Q: What does PBEsol ΔSCF on HSE06 geometries give for an added Hf atom (bonded to 6 O at 1.97 to 2.82 Å; 1.7 Å into the amorphous InGa3Zn2O8 from the interface) at Hf on Ga's site with added H (charge +2; 2.5 Å into the amorphous InGa3Zn2O8 from the interface) in a stack of bilayer of a-Al<sub>2</sub>O<sub>3</sub> on top of a-InGa<sub>3</sub>Zn<sub>2</sub>O<sub>8</sub> (remark: atoms' shifts narrowly missed their lab check; one small model of the interface; includes a wider rearrangement of the stack)?
A: The Hf 4f XPS chemical shift relative to the free HfF<sub>4</sub> molecule (solid referred to the valence band edge of amorphous InGa<sub>3</sub>Zn<sub>2</sub>O<sub>8</sub>, molecule to the vacuum level) is -9.82 eV.

Q: What does rev-vdW-DF2 give for SiClF* on Si-terminated TiSi<sub>2</sub>(021) (C49 phase, cell with a < c < b)?
A: The shortest Si_ads–Si_surf distance is 2.38 Å, the F-Si bond length of the adsorbed species is 1.62 Å and the Si-Cl bond length of the adsorbed species is 2.09 Å.

Q: What does RPBE give for the fcc Rh(111) / 1 atomic plane of hcp Ti(0001) / fcc Rh(111) junction (listed from the bottom up, matched at 16:13:16 surface cells, strained by up to 1%, each crystal's close-packed rows turned from the last one's by 14° then 14°, the two leads twinned) (remark: the same calculation in r2SCAN missed its lab check; an idealized interface)?
A: The W<sub>ad</sub> (Ti/upper Rh) is 4.88 J/m².

Q: What does r2SCAN with a full core hole give for an O atom (neighbours Zn at 2.04 Å (which has 4 O), Zn at 2.04 Å (5 O), In at 2.11 Å (6 O), In at 2.21 Å (6 O)) in indium zinc oxide (amorphous, 1 In per 3 Zn) (melt-quench model no. 2, without defects, 1 eV smearing, energy calibration from the experimental ZnO peak position) (remark: not checked against measurements; a learned potential made the glass)?
A: The O K-edge XAS peak cross-section (1st of 2 peaks) is 0.86 Mb and the X-ray absorption cross-section σ at the 2nd of 2 O K-edge peaks is 0.96 Mb.

Task: estimate the HISS result for V_O in a-In-Ga-Zn-O (In:Ga:Zn = 5:1:6) (averaged over sites, E<sub>F</sub> = CBM, ½O<sub>2</sub> reference) (remark: a learned potential made the glass; not checked against measurements; some of its traps are shallow in r2SCAN, and may ionise in a larger cell).
Answer: formation energy in charge state 0 3.63 eV

Q: What does DFT-PBEsol give for Li migration by the interstitial mechanism in monoclinic HfO2 (space group P21/c) (path: the lowest for long-range travel within one plane, charge +1) (remark: not checked against measurements)?
A: The E<sub>mig</sub> is 1.21 eV, the migration volume (positive if pressure raises the barrier) is 1.8 Å³, the biaxial strain sensitivity of the activation energy for migration, (001) plane, tension positive is -45 meV/% and the strain derivative of the migration barrier for uniaxial stress along [100] (tensile strain positive) is 25 meV/%.

Q: What does ωB97M-V//ωB97X-D3(BJ) give for the gas-phase reaction SrH<sub>2</sub>⁻ → SrH⁻ + H (remark: not checked against measurements)?
A: The dissociation energy (T = 0 K) is 2.21 eV.

Q: What does r2SCAN+rVV10 give for polar Pca2₁ ZrO<sub>2</sub> containing Sr on 6.25% of cation sites together with compensating O-site vacancies on 3.12% of O sites ((001) layer strained biaxially by +2%, random alloy modelled by a single Zr<sub>30</sub>Sr<sub>2</sub>O<sub>62</sub> SQS, no domain walls, long axis as 1 and polarization direction as 3, fluorite taken as the nonpolar reference) (remark: not checked against measurements)?
A: The elastic stiffness coefficient c11 (Voigt notation) is 236 GPa, the elastic stiffness coefficient c22 (Voigt notation) is 313 GPa, the elastic stiffness coefficient c33 (Voigt notation) is 312 GPa, the elastic stiffness coefficient c23 (Voigt notation) is 95 GPa, the elastic stiffness coefficient c13 (Voigt notation) is 73 GPa and the elastic stiffness coefficient c12 (Voigt notation) is 70 GPa.

Q: What does scalar-relativistic r2SCAN give for an isolated pair of neutral Ni and Cd atoms (lowest electronic state found, positive if the Cd end is positive)?
A: The dipole moment with the atoms 0.7 Å apart is 1.66 D, the dipole moment with the atoms 0.8 Å apart is 2.21 D, the dipole moment with the atoms 0.9 Å apart is 0.82 D, the dipole moment with the atoms 1 Å apart is 0.63 D, the dipole moment with the atoms 1.1 Å apart is -0.01 D and the dipole moment with the atoms 1.2 Å apart is -0.31 D.

Q: What does DFT-r2SCAN give for nickel monosilicide (space group Pnma) (MnP structure with b < a < c, sheared on the (001) plane in the [010] direction, remaining stresses relaxed to zero)?
A: The length of the most stretched Ni–Ni bond at 0% shear strain is 2.686 Å, the length of the most stretched Ni–Ni bond at 1.4% shear strain is 2.709 Å, the length of the most stretched Ni–Ni bond at 3.5% shear strain is 2.748 Å, the length of the most stretched Ni–Ni bond at 7% shear strain is 2.843 Å, the length of the most stretched Ni–Ni bond at 8.8% shear strain is 2.903 Å and the length of the most stretched Ni–Ni bond at 9.9% shear strain is 2.956 Å.

Q: What does ωB97M-V/C-PCM//B3LYP-D4 give for the aqueous cleavage of the Si-O bond of Si(CH3)2-O in the ring Si(CH3)2O(SiH2O)2 (a cluster model of a low-k organosilicate) by water (extra explicit H2O: 3, medium: pure water, mechanism: direct with no adduct) (remark: this method missed its lab check; the change with temperature is unreliable)?
A: The common logarithm of the transition-state theory (TST) rate per bond per second in pure water at 80 °C is -9.6 and the common logarithm of the transition-state theory (TST) rate per bond per second in pure water at 160 °C is -7.0.

Q: What does r2SCAN-D4//ωB97X-D3(BJ) give for the gas-phase dissociative electron attachment e⁻ + HiPr-amd → (CH3)2CHNC(CH3)NH + iPr⁻ (parent molecule: N,N'-diisopropylacetamidine) (remark: not checked against measurements)?
A: The thermodynamic threshold energy at 0 K is 3.43 eV.

Q: What does DFT-HSE06 give for Bi adatom on freestanding monolayer 1T-ZrS<sub>2</sub> (remark: such sites, shapes and spins missed their lab check)?
A: The Bader net charge on bismuth in charge state +1 is 0.77 e, the net magnetic moment from spin at q = 0 is 1 μB, the d<sub>NN</sub>(Bi–S), q = 0 is 2.53 Å, the vertical distance of Bi above the outermost atomic plane, charge 0 is 1.97 Å, the Bader net charge on bismuth in charge state 0 is 0.43 e and the net magnetic moment from spin at q = -1 is 0.0 μB.

Task: estimate the scalar-relativistic r2SCAN result for a homonuclear pair of neutral palladium atoms in isolation (classical trajectories on the repulsive branch of the lowest potential curve found, at the stated c.m. energy) (remark: not checked against measurements).
Answer: σ<sub>MT</sub>(E = 100 eV) 4.90 Å², σ<sub>MT</sub>(E = 300 eV) 3.17 Å², σ<sub>MT</sub>(E = 1000 eV) 1.83 Å² and σ<sub>MT</sub>(E = 3000 eV) 1.02 Å²

Q: What does HISS give for V_O in a-In-Ga-Zn-O (In:Ga:Zn = 1:3:6) (sample #4 (154 atoms), Fermi level at the CBM, relative to ½O<sub>2</sub>) (remark: a learned potential made the glass; not checked against measurements; corrected for the glass's own relaxation)?
A: The E<sub>f</sub> + E<sub>m</sub> (lowest formation energy, long-range migration barrier), q = +2 is 4.98 eV.

Q: What does LAK + Boltzmann transport with a constant mean free path give for Lu<sub>5</sub>Pt<sub>3</sub> (space group P6<sub>3</sub>/mcm) (structure optimized with r2SCAN) (remark: the same calculation in r2SCAN missed its lab check)?
A: The apparent carrier conc. n<sub>Hall</sub> at 295 K (from magnitude of avg. R<sub>H</sub>) is 11.7 ×10²² cm⁻³ and the μ<sub>H</sub>/λ at 295 K (mean free path λ in nm) is 0.296 cm²/Vs.